Simulation summary

Task: estimate the WC result for hexagonal MoP (+3.6% [11-20]/[0001] shear strain).
Answer: density of states within about 0.2 eV of the Fermi level 0.406 states/eV per atom and mean Fermi velocity 6.007 10⁵ m/s

Task: estimate the r²SCAN+SOC result for SrCu4Ag (space group R3m, no. 160) (remark: doubtful).
Answer: energy of mixing from SrAg5 and SrCu5 in the F-43m structure 18.15 meV/atom

Q: What does DFT-PBEsol give for LaRu2B2 (space group I4/mmm, no. 139)?
A: The density of states within about 0.2 eV of the Fermi level is 0.566 states/eV per atom, the Drude plasma energy (mean over directions) is 3.702 eV, the Drude plasma energy (in the basal plane) is 4.165 eV, the Drude plasma energy (along c) is 2.531 eV, the resistivity times mean free path, ρλ (mean over directions) is 14.45 10⁻¹⁶ Ω m² and the resistivity times mean free path, ρλ (in the basal plane) is 11.46 10⁻¹⁶ Ω m².

Q: What does vdW-DF3-opt1 give for Y3RhZn2 (space group P4/mmm, no. 123)?
A: The volume is 21.0 Å³/atom.

Q: What does DFT-r2SCAN give for Ca3SnSe4 (space group P4/mmm, no. 123) ((001) plane strained biaxially by -0.8%)?
A: The energy relative to the unstrained cell is 1.463 meV/atom and the mean in-plane stress, positive in tension is -1.127 GPa.

Q: What does HISS give for HfPtAl (space group P63/mmc) (remark: without LO-TO splitting)?
A: The highest zone-center phonon is 373 cm-1.

Task: estimate the DFT-r2SCAN result for TiMo3 (space group Immm, no. 71).
Answer: lattice constant a 4.442 Å, lattice constant b 4.450 Å, lattice constant c 6.293 Å, density 8.963 g/cm³, mean distance to the nearest neighbour 2.721 Å and mean distance from Ti to its 8 nearest neighbours 2.723 Å

Task: estimate the RS-DDH result for chlorargyrite (AgCl) (uniaxial [111] strain of -0.8%).
Answer: calculated band gap 2.87 eV
In the lab, unstrained AgCl (NaCl-type, Fm-3m) shows a band gap of 3.25 eV (single crystal, indirect, optical absorption).

Task: estimate the r²SCAN-L result for BeZnGe2As4 (space group I-4, no. 82).
Answer: electron effective mass 0.22 m_e

Task: estimate the DFT-PBEsol result for TaPtCuAl (space group F-43m, no. 216).
Answer: elastic constant C44 74.20 GPa and Poisson's ratio (Hill average) 0.415

Q: What does DFT-PBEsol give for AgZr2Al (space group P4/mmm, no. 123)?
A: The elastic constant C13 is 95.53 GPa, the elastic constant C33 is 169.5 GPa, the elastic constant C44 is 83.49 GPa, the Poisson's ratio (Hill average) is 0.308, the longitudinal speed of sound in a polycrystal is 5.080 km/s and the transverse speed of sound in a polycrystal is 2.675 km/s.

Task: estimate the PET-OMAD-S (machine-learned potential) result for ordered Ta0.5Nb0.5As (space group Imm2, no. 44).
Answer: shear modulus (Hill average) 82.54 GPa, Young's modulus (Hill average) 212.4 GPa, Poisson's ratio (Hill average) 0.287, longitudinal speed of sound in a polycrystal 5.189 km/s, transverse speed of sound in a polycrystal 2.836 km/s and elastic Debye temperature 365.2 K